According to DFT (r2SCAN), PdHfO₄ (P3̄m1) has an atomic volume of 12.4 Å^3/atom.

According to DFT (r2SCAN), MgB2O4 (I422) has an atomic volume of 8.2 Å^3/atom.